Relaxed structures from a DFT study of Al(C2H5)3 adsorbed on Al-terminated γ-TiAl(110) precovered with 3.7 N(CH3)2 per nm²

They can include metastable forms and reference structures, such as a clean host or a free molecule. Learned potentials proposed many of the starting structures, and made any amorphous part.

A slab (Al49C16H45N5Ti36), relaxed in rev-vdW-DF2 with the first 48 atoms held:
151
Lattice="12.1905 0 0 -4.0635 11.2331 0 0 0 27.5" pbc="T T F"
Al 0 1.404 6
Al 4.064 1.404 6
Al 8.127 1.404 6
Al 0 4.212 6
Al 4.064 4.212 6
Al 8.127 4.212 6
Al 0 7.021 6
Al 4.064 7.021 6
Al 8.127 7.021 6
Al 0 9.829 6
Al 4.064 9.829 6
Al 8.127 9.829 6
Ti 2.032 0 7.404
Ti 6.095 0 7.404
Ti 10.159 0 7.404
Ti 2.032 2.808 7.404
Ti 6.095 2.808 7.404
Ti 10.159 2.808 7.404
Ti -2.032 5.617 7.404
Ti 2.032 5.617 7.404
Ti 6.095 5.617 7.404
Ti -2.032 8.425 7.404
Ti 2.032 8.425 7.404
Ti 6.095 8.425 7.404
Al 0 1.404 8.808
Al 4.064 1.404 8.808
Al 8.127 1.404 8.808
Al 0 4.212 8.808
Al 4.064 4.212 8.808
Al 8.127 4.212 8.808
Al 0 7.021 8.808
Al 4.064 7.021 8.808
Al 8.127 7.021 8.808
Al 0 9.829 8.808
Al 4.064 9.829 8.808
Al 8.127 9.829 8.808
Ti 2.032 0 10.212
Ti 6.095 0 10.212
Ti 10.159 0 10.212
Ti 2.032 2.808 10.212
Ti 6.095 2.808 10.212
Ti 10.159 2.808 10.212
Ti -2.032 5.617 10.212
Ti 2.032 5.617 10.212
Ti 6.095 5.617 10.212
Ti -2.032 8.425 10.212
Ti 2.032 8.425 10.212
Ti 6.095 8.425 10.212
Al -0.021 1.443 11.633
Al 4.075 1.367 11.627
Al 8.135 1.406 11.591
Al 4.085 4.204 11.605
Al 8.1 4.218 11.608
Al 4.081 7.019 11.605
Al 8.11 7.024 11.599
Al 4.087 9.819 11.622
Al 8.106 9.835 11.629
Al 0.001 4.216 11.662
Al 0.001 7.019 11.661
Al 0.001 9.826 11.664
Ti 1.921 0.01 12.977
Ti 2.121 2.801 13.001
Ti 6.091 2.778 13.029
Ti 10.068 2.845 12.994
Ti 2.098 5.616 12.986
Ti 10.077 5.611 12.997
Ti -2.066 8.425 13.036
Ti 6.076 8.449 13.033
Ti 2.14 11.203 12.974
Ti 10.16 0.014 13.078
Ti 6.103 5.607 13.058
Ti 2.075 8.421 13.067
Al 8.131 1.407 14.293
Al 4.088 7.004 14.297
Al 8.12 7.01 14.28
Al -0.008 1.405 14.415
Al 4.051 1.396 14.399
Al 4.057 4.21 14.371
Al 0.003 7.083 14.421
Al 8.09 4.214 14.483
Al -0.003 9.828 14.46
Al 8.141 9.812 14.63
Al -0.071 4.251 14.702
Al 4.258 9.81 14.791
N 4.13 0.057 15.874
H 6.247 0.085 16.013
N -0.122 2.657 15.973
N 0.043 5.832 15.988
H 9.977 2.361 16.136
Al 6.084 5.126 16.14
H 2.16 5.773 16.197
H 8.877 4.043 16.346
H 2.058 0.023 16.378
H 1.959 2.722 16.366
H 3.618 3.854 16.414
H -2.043 6.001 16.358
H -2.051 8.63 16.491
N 8.326 9.67 16.468
N 4.064 9.751 16.646
C 5.369 0.07 16.666
H 7.294 7.193 16.666
H 3.408 7.751 16.736
C 10.846 2.511 16.791
C 7.896 4.24 16.831
C 1.271 6.009 16.796
H 5.646 7.666 16.81
H 6.679 10.894 16.803
C 3.038 0.104 16.863
C 1.013 2.634 16.917
C -1.095 6.034 16.91
H 8.752 0.495 17.005
H 4.969 2.925 16.983
C 4.582 3.959 16.961
H 7.266 2.176 17.132
C 6.331 6.864 17.115
H 1.343 7.055 17.141
C -2.908 8.84 17.15
H 5.387 0.954 17.328
H 1.351 10.405 17.304
H 3.102 1.041 17.442
H 10.68 3.396 17.425
H 8.161 5.124 17.437
H -1.007 7.016 17.405
C 3.494 8.644 17.375
C 7.373 10.261 17.368
H 10.938 1.639 17.456
H 1.011 1.691 17.486
H 8.865 7.863 17.473
C 4.277 10.863 17.544
H 0.934 3.457 17.644
H -0.908 10.506 17.576
C 7.608 3.035 17.728
H -1.1 5.27 17.706
H 1.251 5.365 17.69
H 2.474 8.867 17.758
H 6.768 9.503 17.898
H 3.341 11.19 18.04
H -2.537 9.331 18.073
H 7.873 10.882 18.148
H 8.495 2.71 18.3
H 4.109 8.376 18.258
C 4.172 4.416 18.372
H 3.777 5.444 18.362
H 4.979 10.604 18.362
H 6.816 3.254 18.459
C 6.483 6.83 18.643
H 3.391 3.765 18.803
H 7.086 5.974 18.996
H 6.973 7.735 19.041
H 5.023 4.41 19.068
H 5.508 6.751 19.144

A slab (Al49C16H45N5Ti36), relaxed in rev-vdW-DF2 with the first 48 atoms held:
151
Lattice="12.1905 0 0 -4.0635 11.2331 0 0 0 27.5" pbc="T T F"
Al 0 1.404 6
Al 4.064 1.404 6
Al 8.127 1.404 6
Al 0 4.212 6
Al 4.064 4.212 6
Al 8.127 4.212 6
Al 0 7.021 6
Al 4.064 7.021 6
Al 8.127 7.021 6
Al 0 9.829 6
Al 4.064 9.829 6
Al 8.127 9.829 6
Ti 2.032 0 7.404
Ti 6.095 0 7.404
Ti 10.159 0 7.404
Ti 2.032 2.808 7.404
Ti 6.095 2.808 7.404
Ti 10.159 2.808 7.404
Ti -2.032 5.617 7.404
Ti 2.032 5.617 7.404
Ti 6.095 5.617 7.404
Ti -2.032 8.425 7.404
Ti 2.032 8.425 7.404
Ti 6.095 8.425 7.404
Al 0 1.404 8.808
Al 4.064 1.404 8.808
Al 8.127 1.404 8.808
Al 0 4.212 8.808
Al 4.064 4.212 8.808
Al 8.127 4.212 8.808
Al 0 7.021 8.808
Al 4.064 7.021 8.808
Al 8.127 7.021 8.808
Al 0 9.829 8.808
Al 4.064 9.829 8.808
Al 8.127 9.829 8.808
Ti 2.032 0 10.212
Ti 6.095 0 10.212
Ti 10.159 0 10.212
Ti 2.032 2.808 10.212
Ti 6.095 2.808 10.212
Ti 10.159 2.808 10.212
Ti -2.032 5.617 10.212
Ti 2.032 5.617 10.212
Ti 6.095 5.617 10.212
Ti -2.032 8.425 10.212
Ti 2.032 8.425 10.212
Ti 6.095 8.425 10.212
Al -0.022 1.368 11.637
Al 4.081 1.397 11.64
Al 8.127 1.422 11.593
Al -0.001 4.211 11.617
Al 4.044 4.189 11.623
Al 8.148 4.236 11.62
Al 4.064 7 11.597
Al 8.111 7.033 11.64
Al 0.02 7.053 11.636
Al 4.062 9.827 11.595
Al 0.025 9.82 11.653
Al 8.103 9.84 11.655
Ti 6.167 2.823 12.948
Ti 6.04 5.607 12.949
Ti 1.953 2.765 12.966
Ti 10.156 2.808 13.043
Ti 2.026 5.612 13.048
Ti -1.964 5.659 12.96
Ti -2.124 8.449 13.008
Ti 2.154 8.438 12.982
Ti -1.929 11.211 13.011
Ti 5.963 11.213 12.984
Ti 6.066 8.428 13.072
Ti 2.06 11.232 13.065
Al 8.118 1.455 14.317
Al -0.008 4.211 14.349
Al 4.074 6.968 14.32
Al -0.006 1.402 14.425
Al 4.095 4.202 14.397
Al 8.103 4.231 14.421
Al -0.009 7.019 14.429
Al 4.056 1.399 14.453
Al 8.149 7.025 14.467
Al 0.098 9.811 14.506
Al 8.041 9.841 14.497
Al 4.05 9.828 14.695
N 12.134 0.066 15.929
N 4.073 2.834 15.902
N 8.129 5.6 15.923
N 0.057 8.344 15.941
H 10.024 0.128 16.186
H 6.174 2.75 16.192
H 1.963 2.928 16.162
H -1.955 5.49 16.208
H 6.026 5.689 16.232
H 2.163 8.208 16.195
H 2.044 0 16.26
H -2.041 8.444 16.275
N 4.035 9.842 16.55
H 7.078 0.439 16.706
C 1.108 0.048 16.836
C 10.935 0.189 16.789
C 5.253 2.751 16.791
C 2.885 3.001 16.758
C 9.31 5.437 16.798
C 6.956 5.713 16.817
H 5.026 7.999 16.759
C 1.251 8.182 16.799
C -1.106 8.388 16.851
H 2.891 4 17.24
H 10.949 1.151 17.332
H 9.277 4.455 17.305
H 1.203 7.218 17.342
C 3.482 10.909 17.349
H 5.219 1.824 17.391
H 6.995 6.662 17.383
C 4.57 8.79 17.378
H 1.11 0.952 17.468
H 2.858 2.206 17.532
H 5.273 3.606 17.483
H 6.95 4.886 17.547
H -1.122 7.488 17.488
H 1.299 8.994 17.546
H -1.034 9.266 17.516
H -3.011 10.408 17.51
H 6.854 10.606 17.532
H 9.325 6.221 17.574
H 0.033 3.388 17.759
H 8.319 0.177 17.975
H 3.788 8.321 18.016
H 5.357 9.158 18.073
H 2.701 10.546 18.052
H 4.315 5.63 18.384
H 3.686 0.345 18.56
C -0.183 3.626 18.815
H -1.092 4.25 18.817
H 1.267 5.246 18.943
H -0.442 2.677 19.311
C 1.008 4.321 19.492
C 4.411 5.65 19.483
C 3.68 0.409 19.662
H 5.358 6.17 19.711
Al 2.652 3.257 19.783
H 5.209 3.635 19.775
H 1.569 0.913 19.852
H 3.595 6.291 19.852
H 4.672 0.783 19.961
H -0.467 10.608 20.037
C 4.342 4.241 20.095
C 2.546 1.314 20.174
H 0.7 4.678 20.496
H 4.454 4.316 21.195
H 2.519 1.256 21.281

A slab (Al49C16H45N5Ti36), relaxed in rev-vdW-DF2 with the first 48 atoms held:
151
Lattice="12.1905 0 0 -4.0635 11.2331 0 0 0 27.5" pbc="T T F"
Al 0 1.404 6
Al 4.064 1.404 6
Al 8.127 1.404 6
Al 0 4.212 6
Al 4.064 4.212 6
Al 8.127 4.212 6
Al 0 7.021 6
Al 4.064 7.021 6
Al 8.127 7.021 6
Al 0 9.829 6
Al 4.064 9.829 6
Al 8.127 9.829 6
Ti 2.032 0 7.404
Ti 6.095 0 7.404
Ti 10.159 0 7.404
Ti 2.032 2.808 7.404
Ti 6.095 2.808 7.404
Ti 10.159 2.808 7.404
Ti -2.032 5.617 7.404
Ti 2.032 5.617 7.404
Ti 6.095 5.617 7.404
Ti -2.032 8.425 7.404
Ti 2.032 8.425 7.404
Ti 6.095 8.425 7.404
Al 0 1.404 8.808
Al 4.064 1.404 8.808
Al 8.127 1.404 8.808
Al 0 4.212 8.808
Al 4.064 4.212 8.808
Al 8.127 4.212 8.808
Al 0 7.021 8.808
Al 4.064 7.021 8.808
Al 8.127 7.021 8.808
Al 0 9.829 8.808
Al 4.064 9.829 8.808
Al 8.127 9.829 8.808
Ti 2.032 0 10.212
Ti 6.095 0 10.212
Ti 10.159 0 10.212
Ti 2.032 2.808 10.212
Ti 6.095 2.808 10.212
Ti 10.159 2.808 10.212
Ti -2.032 5.617 10.212
Ti 2.032 5.617 10.212
Ti 6.095 5.617 10.212
Ti -2.032 8.425 10.212
Ti 2.032 8.425 10.212
Ti 6.095 8.425 10.212
Al -0.02 1.371 11.638
Al 4.08 1.391 11.641
Al 8.126 1.426 11.597
Al 0.002 4.213 11.618
Al 4.042 4.188 11.621
Al 8.146 4.236 11.623
Al 4.064 7.001 11.592
Al 8.108 7.028 11.641
Al 0.022 7.056 11.636
Al 4.065 9.832 11.593
Al 0.025 9.817 11.657
Al 8.101 9.839 11.654
Ti 6.022 5.599 12.949
Ti 1.965 2.763 12.963
Ti 6.149 2.819 12.952
Ti 10.164 2.813 13.049
Ti 2.035 5.615 13.042
Ti -1.954 5.661 12.964
Ti -2.137 8.449 13.014
Ti 2.168 8.443 12.982
Ti -1.936 11.207 13.014
Ti 5.969 11.221 12.982
Ti 6.063 8.427 13.061
Ti 2.064 11.231 13.071
Al 8.116 1.458 14.322
Al 4.074 6.967 14.317
Al 0.007 1.405 14.43
Al 0.009 4.213 14.35
Al 4.086 4.192 14.427
Al 8.096 4.225 14.399
Al 0.007 7.023 14.417
Al 8.12 7.029 14.449
Al 4.046 1.401 14.475
Al 0.1 9.816 14.499
Al 8.022 9.847 14.506
Al 4.075 9.826 14.692
N 12.123 0.079 15.942
N 4.059 2.826 15.935
N 8.127 5.599 15.901
N 0.067 8.352 15.926
H -1.947 5.579 16.106
H 10.017 0.225 16.192
H 6.162 2.75 16.247
H 1.95 2.904 16.207
H 6.033 5.647 16.247
H 2.174 8.249 16.192
H -2.033 8.443 16.252
H -2.033 11.204 16.279
N 4.087 9.795 16.547
C 9.341 5.459 16.722
H 5.126 7.974 16.692
C 10.928 0.249 16.798
H 7.156 0.401 16.769
C 5.231 2.726 16.832
C 2.87 2.976 16.803
C 6.97 5.667 16.822
C 1.258 8.19 16.788
C -1.098 8.389 16.83
C 1.094 0.028 16.853
H 9.382 4.454 17.185
H 10.979 1.214 17.337
H 2.882 3.961 17.306
H 1.225 7.215 17.309
C 4.649 8.729 17.339
H 5.197 1.78 17.404
H 7.004 6.599 17.414
C 3.542 10.836 17.382
H 1.113 0.926 17.494
H 6.984 4.816 17.522
H 9.351 6.245 17.508
H -1.109 7.489 17.467
H -1.034 9.265 17.5
H -3.046 10.381 17.515
H 6.813 10.671 17.546
H 2.863 2.195 17.582
H 5.234 3.558 17.556
H 1.284 8.988 17.552
H -0.237 4.775 17.855
H 8.381 0.063 18.032
H 3.881 8.215 17.961
H 5.426 9.095 18.046
H 2.748 10.459 18.065
H 8.39 2.775 18.215
H 8.667 8.076 18.685
C -0.348 4.526 18.93
H -0.352 3.421 18.963
C 8.495 2.68 19.309
H 1.824 4.699 19.307
H 9.405 2.083 19.483
Al 10.1 5.232 19.575
H 7.64 2.074 19.656
C 0.866 5.074 19.704
H 0.911 6.175 19.663
C 8.723 7.915 19.775
H 7.631 4.608 19.85
H -1.304 7.681 19.87
C 8.571 4.047 20.005
H 7.799 7.389 20.064
C -2.208 7.124 20.17
H 8.687 8.913 20.244
H 0.832 4.797 20.769
H 8.616 3.893 21.102
H -2.153 7.077 21.277

A slab (Al49C16H45N5Ti36), relaxed in rev-vdW-DF2 with the first 48 atoms held:
151
Lattice="12.1905 0 0 -4.0635 11.2331 0 0 0 27.5" pbc="T T F"
Al 0 1.404 6
Al 4.064 1.404 6
Al 8.127 1.404 6
Al 0 4.212 6
Al 4.064 4.212 6
Al 8.127 4.212 6
Al 0 7.021 6
Al 4.064 7.021 6
Al 8.127 7.021 6
Al 0 9.829 6
Al 4.064 9.829 6
Al 8.127 9.829 6
Ti 2.032 0 7.404
Ti 6.095 0 7.404
Ti 10.159 0 7.404
Ti 2.032 2.808 7.404
Ti 6.095 2.808 7.404
Ti 10.159 2.808 7.404
Ti -2.032 5.617 7.404
Ti 2.032 5.617 7.404
Ti 6.095 5.617 7.404
Ti -2.032 8.425 7.404
Ti 2.032 8.425 7.404
Ti 6.095 8.425 7.404
Al 0 1.404 8.808
Al 4.064 1.404 8.808
Al 8.127 1.404 8.808
Al 0 4.212 8.808
Al 4.064 4.212 8.808
Al 8.127 4.212 8.808
Al 0 7.021 8.808
Al 4.064 7.021 8.808
Al 8.127 7.021 8.808
Al 0 9.829 8.808
Al 4.064 9.829 8.808
Al 8.127 9.829 8.808
Ti 2.032 0 10.212
Ti 6.095 0 10.212
Ti 10.159 0 10.212
Ti 2.032 2.808 10.212
Ti 6.095 2.808 10.212
Ti 10.159 2.808 10.212
Ti -2.032 5.617 10.212
Ti 2.032 5.617 10.212
Ti 6.095 5.617 10.212
Ti -2.032 8.425 10.212
Ti 2.032 8.425 10.212
Ti 6.095 8.425 10.212
Al 0.003 1.414 11.614
Al 4.056 1.382 11.632
Al 8.139 1.417 11.626
Al 4.064 4.213 11.642
Al 8.125 4.202 11.617
Al -0.007 7.037 11.647
Al 4.078 7.023 11.591
Al 8.108 6.997 11.618
Al 4.091 9.843 11.606
Al 8.107 9.842 11.598
Al 0.012 4.228 11.667
Al -0.011 9.804 11.658
Ti 6.046 2.793 13.044
Ti 2.062 5.637 13.047
Ti 6.109 5.61 13.036
Ti -2.176 8.39 13.007
Ti 2.114 8.44 12.984
Ti 6.126 8.426 13.016
Ti -2.062 11.202 12.979
Ti 2.073 11.225 12.964
Ti 10.134 0.047 13.092
Ti 2.064 2.812 13.059
Ti 10.193 2.828 13.057
Ti 10.127 5.613 13.075
Al 0.045 1.401 14.308
Al 8.103 4.18 14.303
Al 4.106 7.067 14.267
Al 8.116 9.854 14.295
Al 8.078 1.433 14.379
Al -0.069 6.98 14.381
Al 4.072 9.842 14.357
Al 4.089 1.415 14.455
Al 0.177 4.212 14.692
Al 3.964 4.272 14.684
Al 0.037 9.795 14.698
Al 8.012 6.987 14.754
N 0.019 8.202 15.947
N 4.047 0.126 15.989
H 1.935 0.219 16.228
H 2.107 7.992 16.226
H 6.151 0.032 16.3
H -2.049 8.577 16.256
N 0.09 4.138 16.544
N 4.344 4.551 16.476
Al 9.417 0.19 16.591
H 7.391 2.102 16.584
H 3.557 6.499 16.624
N 7.877 6.959 16.606
H 3.554 9.437 16.642
H 5.29 2.7 16.671
H 10.288 4.778 16.651
H 7.925 11.063 16.697
C 2.842 0.293 16.84
H 2.078 3.501 16.816
H 7.92 4.855 16.833
C 1.18 7.822 16.786
C -1.197 8.142 16.794
H 5.195 8.847 16.821
H 7.702 9.047 16.841
C 5.224 0.059 16.889
H 11.567 1.521 16.904
H 9.019 2.688 16.868
C 8.336 1.852 17.102
H 1.127 6.752 17.056
H -1.456 7.104 17.055
C 4.517 9.654 17.149
C 11.296 0.498 17.241
C 4.065 5.741 17.243
H 2.852 1.281 17.331
C 4.946 3.533 17.301
C -1.091 4.443 17.314
C 1.169 3.698 17.402
C 7.903 5.778 17.437
C 7.771 8.13 17.445
H 1.11 10.39 17.52
H 5.252 0.927 17.565
H 4.988 6.204 17.647
H -1.256 10.758 17.628
H 1.206 8.409 17.72
H -1.032 8.702 17.73
H 10.74 3.562 17.888
H 5.825 3.91 17.857
H 0.898 2.781 17.964
H 4.236 3.134 18.062
H -0.896 5.24 18.064
H 3.397 5.532 18.106
H 7.01 5.727 18.093
H 8.786 5.762 18.111
H 6.869 8.09 18.09
H 8.642 8.236 18.13
H 1.413 4.47 18.163
C 8.033 1.843 18.615
C 11.587 0.359 18.745
C 4.251 9.516 18.663
H 7.225 1.139 18.864
H 3.929 8.493 18.927
H 0.46 0.548 18.982
H 7.713 2.841 18.967
H 3.461 10.202 19.003
H 7.29 10.581 19.112
H 8.907 1.555 19.218
H 10.999 1.068 19.349
H 5.148 9.739 19.261

A slab (Al49C16H45N5Ti36), relaxed in rev-vdW-DF2 with the first 48 atoms held:
151
Lattice="12.1905 0 0 -4.0635 11.2331 0 0 0 27.5" pbc="T T F"
Al 0 1.404 6
Al 4.064 1.404 6
Al 8.127 1.404 6
Al 0 4.212 6
Al 4.064 4.212 6
Al 8.127 4.212 6
Al 0 7.021 6
Al 4.064 7.021 6
Al 8.127 7.021 6
Al 0 9.829 6
Al 4.064 9.829 6
Al 8.127 9.829 6
Ti 2.032 0 7.404
Ti 6.095 0 7.404
Ti 10.159 0 7.404
Ti 2.032 2.808 7.404
Ti 6.095 2.808 7.404
Ti 10.159 2.808 7.404
Ti -2.032 5.617 7.404
Ti 2.032 5.617 7.404
Ti 6.095 5.617 7.404
Ti -2.032 8.425 7.404
Ti 2.032 8.425 7.404
Ti 6.095 8.425 7.404
Al 0 1.404 8.808
Al 4.064 1.404 8.808
Al 8.127 1.404 8.808
Al 0 4.212 8.808
Al 4.064 4.212 8.808
Al 8.127 4.212 8.808
Al 0 7.021 8.808
Al 4.064 7.021 8.808
Al 8.127 7.021 8.808
Al 0 9.829 8.808
Al 4.064 9.829 8.808
Al 8.127 9.829 8.808
Ti 2.032 0 10.212
Ti 6.095 0 10.212
Ti 10.159 0 10.212
Ti 2.032 2.808 10.212
Ti 6.095 2.808 10.212
Ti 10.159 2.808 10.212
Ti -2.032 5.617 10.212
Ti 2.032 5.617 10.212
Ti 6.095 5.617 10.212
Ti -2.032 8.425 10.212
Ti 2.032 8.425 10.212
Ti 6.095 8.425 10.212
Al -0.009 1.403 11.606
Al 4.067 1.43 11.649
Al 8.129 1.389 11.613
Al -0.019 4.201 11.585
Al 8.133 4.199 11.593
Al -0.019 7.033 11.634
Al 8.149 7.026 11.618
Al -0.005 9.842 11.639
Al 4.073 9.804 11.633
Al 8.13 9.835 11.605
Al 4.068 4.23 11.68
Al 4.068 7.003 11.654
Ti 2.005 0.028 12.97
Ti 6.13 2.828 13.031
Ti 10.145 2.774 13.012
Ti 1.99 2.852 13.01
Ti 1.928 5.622 13.007
Ti 6.219 5.623 13.02
Ti 10.146 5.597 13.014
Ti -2.031 8.42 13.047
Ti 1.999 8.413 13.05
Ti 2.067 11.225 12.983
Ti 6.178 8.409 13.05
Ti 6.088 11.221 13.083
Al 0.01 1.395 14.33
Al -0.049 4.182 14.272
Al 8.156 4.197 14.299
Al 4.053 9.809 14.338
Al 8.169 9.854 14.295
Al 8.1 1.395 14.365
Al 4.085 7.114 14.376
Al -0.025 9.733 14.413
Al 4.045 1.333 14.723
Al 3.989 4.359 14.731
Al 8.349 7.035 14.741
Al -0.492 6.927 14.894
N 3.939 2.846 16.036
N 4.09 5.96 15.979
N 0.052 10.969 15.977
H 1.82 2.866 16.227
H 6.175 5.657 16.247
H 6.19 0.091 16.318
H 1.999 6.202 16.325
H -2.029 11.213 16.32
H 6.026 2.938 16.405
H 7.851 2.46 16.485
H -0.842 4.449 16.544
Al 9.824 0.533 16.58
H 0.086 1.574 16.648
N 8.375 7.09 16.591
N -0.321 6.503 16.697
H 5.641 9.208 16.723
C 5.329 6.115 16.772
C 2.955 6.352 16.842
H 8.057 9.167 16.762
H 1.599 9.71 16.817
C -1.155 10.782 16.826
C 1.294 10.77 16.775
C 2.711 2.882 16.869
H 8.731 5.028 16.862
H 5.566 7.18 16.934
H 4.007 9.828 16.901
C 5.089 2.85 16.97
H -1.375 9.719 17.011
C 8.675 2.123 17.138
H 9.402 2.957 17.092
H 3.034 7.422 17.114
C 5.055 9.992 17.232
C 11.674 0.917 17.314
C -0.384 5.167 17.252
H 0.158 8.444 17.348
C 8.53 5.94 17.448
C 8.225 8.278 17.393
H -4.011 11.205 17.357
H 2.692 3.798 17.479
H 0.614 4.777 17.544
H 5.111 1.93 17.57
H 2.675 2.026 17.558
H 5.015 3.694 17.671
H 3.041 0.043 17.804
H 5.21 5.643 17.761
H 2.965 5.776 17.785
C -0.011 7.442 17.754
H 1.148 11.124 17.809
H -3.065 8.474 18.016
H 7.628 5.753 18.071
H 7.365 8.204 18.091
H -1.011 5.135 18.165
H 9.372 6.074 18.154
H 0.902 7.155 18.318
H -0.832 7.509 18.5
H 7.344 1.179 18.603
C 8.104 1.975 18.558
C -0.51 1.577 18.705
H 11.156 2.546 18.701
C 5.117 9.775 18.756
H 7.623 2.908 18.907
H 4.839 8.744 19.043
H 0.515 1.767 19.072
H 6.131 9.952 19.148
H 8.88 1.718 19.294
H 4.44 10.454 19.295
H 11.184 0.943 19.456
